Computed values

Compound; Space group; Method; Result; measured
SrHF; F-43m; HSE06; computed lowest direct bandgap 6.02 eV; -
orthorhombic BSeS; Aea2, no. 41; HSE06; computed lowest direct bandgap 1.62 eV; -
triclinic CuTe₂I; P1, no. 1; HSE06+D3; "computed lowest direct bandgap 1.39 eV; density 6.35 g/cm3; decomposition energy (negative if stable) 61 meV atom⁻¹"; CuTe2I (P21/c): optical gap = 1.2 eV (single crystal, 298 K, spectral reflectance)
orthorhombic Ca₂LaH₂F₅; Imm2, no. 44; HSE06; computed lowest direct bandgap 4.27 eV; -
rhombohedral BiZnO₃; R3, no. 146; HSE06; "computed lowest direct bandgap 2.46 eV; density 8.33 g/cm3"; -
hexagonal NaNbSe₂; P6₃/mmc, no. 194; HSE06; "computed lowest direct bandgap 1.60 eV; density 5.64 g/cm3; decomposition energy (negative if stable) -32 meV atom⁻¹"; -
cinnabar-type HgSe; -; HSE06; computed lowest direct bandgap 1.49 eV; HgSe (F-43m): band gap = 0.0 eV (zero-gap material)
rhombohedral MgCr₂O₇; R-3, no. 148; HSE06; computed lowest direct bandgap 4.00 eV; -
RbSbO2; P21/m; HSE06+D3; "computed lowest direct bandgap 4.19 eV; density 4.94 g/cm3; decomposition energy (negative if stable) 50 meV atom⁻¹"; -
monoclinic Be₂SnF₆; C2, no. 5; HSE06; computed lowest direct bandgap 6.05 eV; -
HgHfF6; R-3; HSE06; computed lowest direct bandgap 6.25 eV; -
monoclinic Cs₂AgBAs₂; C2/m, no. 12; r2SCAN; computed lowest direct bandgap 1.41 eV; -
CsZn3PI4; P3m1; HSE06; computed lowest direct bandgap 3.24 eV; -
monoclinic Pb₂HgO₂Cl₂; C2/m, no. 12; rev-vdW-DF2; computed lowest direct bandgap 2.36 eV; -
orthorhombic CsCu₂I₃; Cmcm, no. 63; HSE06; computed lowest direct bandgap 3.24 eV; -
orthorhombic carnegieite NaAlSiO₄; -; r2SCAN+rVV10; computed lowest direct bandgap 5.40 eV; -
tetragonal BaY₂Si₃O₁₀; P4/mmm, no. 123; HSE06; computed lowest direct bandgap 5.44 eV; -
tetragonal PbAl₂S₄; I-4, no. 82; HSE06; computed lowest direct bandgap 3.17 eV; -
orthorhombic ZnGeAsP; I2₁2₁2₁, no. 24; HSE06; "computed lowest direct bandgap 1.63 eV; density 4.73 g/cm3; decomposition energy (negative if stable) 7 meV atom⁻¹"; -
orthorhombic K₂S₃; Cmc2₁, no. 36; r2SCAN; computed lowest direct bandgap 1.66 eV; -
orthorhombic HBO₂; Cmc2₁, no. 36; HSE06; computed lowest direct bandgap 8.60 eV; -
InSn2I4Cl; I4/mcm; HSE06; computed lowest direct bandgap 2.61 eV; -
wurtz-stannite Li₂CdSnS₄; -; HSE06; computed lowest direct bandgap 3.10 eV; band gap = 3.26 eV (orthorhombic)
monoclinic Sc₂Se₃; C2/m, no. 12; HSE06; computed lowest direct bandgap 2.16 eV; Sc2Se3 (Fddd): band gap = 2.13 eV